DFT results

Q: What does r²SCAN give for an O atom (of a hydroxyl; neighbours In at 2.15 Å (which has 6 O), In at 2.16 Å (5 O); H at 0.978 Å; 0.98 Å from the defect) at interstitial H (charge -1; as a hydroxyl; nearest metals In at 2.6 Å, In at 2.7 Å, In at 2.8 Å, Zn at 3.2 Å and In at 3.2 Å) in amorphous indium gallium zinc oxide with an atomic ratio of In:Ga:Zn = 4:1:1 (remark: such values missed their lab check; a learned potential made the glass; it may ionize in a larger cell; metals trap two of the electrons, and in HSE06 such forms are almost never as stable as charge +1)?
A: The ¹⁷O C_Q is -6.25 MHz and the electric field gradient asymmetry parameter is 0.73.

Q: What does LAK on r2SCAN geometries give for an O atom (bonded to 2 Ga and 1 Zn; 3.34 Å from the defect) at interstitial H (charge -1; as a hydroxyl; nearest metals Ga at 2.3 Å, Ga at 2.4 Å, Ga at 2.6 Å, Zn at 2.7 Å and Ga at 3.1 Å) in amorphous GaZnO_x (Ga/Zn = 5/1) (remark: such values missed their lab check; a learned potential made the glass; metals trap two of the electrons)?
A: The ¹⁷O C_Q is 5.63 MHz.